Calculated properties

Task: estimate the DFT (PBEsol) result for Rb$_2$InBiBr$_6$ (space group No. 146).
Answer: formation energy -1.28 eV/atom

Q: What does MS1 give for the (110) facet of Mg$_2$V$_2$O$_7$ (space group No. 12) (10.1 Å film)?
A: The electron affinity is 4.29 eV.